DFT results

Within DFT-r2SCAN, InAl4N2P3 (R3m, #160) (-1% biaxial strain in the (0001) plane) is found to have a V/N of 17 Å3/atom.
Within DFT-PBEsol, Cs3Cl2Br (P-6m2, #187) is found to have a lattice parameter a of 4.787 angstrom, a unit-cell parameter c of 12.86 angstrom, a crystallographic density Dx of 3.576 g cm⁻³, an average nearest-neighbor distance ⟨dNN⟩ of 3.479 angstrom, a d_min(Br–first shell) of 3.564 angstrom and a longest Br bond length in the first coordination shell of 3.564 angstrom.
Within PBEsol+DMFT, Ni3Au4 (I4/mmm) (+2.4% uniaxial strain along [100]) is found to have a largest screened d-shell local moment in the paramagnetic phase of 0.381 μ_B, a maximum equal-time d-shell moment of 1.023 μ_B and a quasiparticle mass enhancement of 2.425.
Mn2GeSn (P4/mmm) was studied in DFT-r2SCAN (remark: not the ground state; doubtful: it includes the strain energy of another functional's geometry), where its E_form equals 0.3 eV atom⁻¹.
Within SCAN+rVV10, InGaAl4Se6 (Cm, #8) (+2.25% shear strain between [010] and [001]) (remark: doubtful) is found to have an electron effective mass m* of 0.34 m_0.
FeCo4Ni2 (R3m, #160) was studied in MGGAC, where its density of states within about 0.2 eV of the Fermi energy equals 0.858 states/eV per atom, its spin polarization near the Fermi level equals -70.00 % and its max. atomic spin moment ms equals 2.764 μ_B.
Within DFT-PBEsol, epsilon-Ag3Sn (Pmmn, #59) (+2% biaxial strain in the (100) plane) (remark: doubtful) is found to have a density of states within about 0.2 eV of the Fermi energy of 0.284 states/eV per atom and a strain energy Es of 5.336 meV/atom.
Within r2SCAN+rVV10, Mo3Se2S2Te2 (Cm, #8) (at 3 GPa) (remark: doubtful) is found to have an electron effective mass m* of 0.59 m_0.
Within mBEEF, chalcopyrite AgAlSe2 (I-42d) is found to have an electron effective mass m* of 0.18 m_0.
Within MACE-MPA-0 (machine-learned potential), Pt2Pd2GeSi3 (Pm, #6) is found to have an E_form of -0.6 eV atom⁻¹.
monoclinic NbTe2 (C2/m) (+4.5% biaxial strain in the (010) plane, other dimensions held) was studied in DFT-r2SCAN, where its average nearest-neighbor distance ⟨dNN⟩ equals 2.766 angstrom, its d_min(Te–first shell) equals 2.697 angstrom and its longest Te bond length in the first coordination shell equals 3.029 angstrom.
Within MACE-MPA-0 (machine-learned potential), MoPSb (Cmc21) (-2.4% biaxial strain in the (100) plane) is found to have a strain energy Es of 16.02 meV/atom and an average of the two in-plane principal stresses (tension taken as positive) of -6.437 GPa.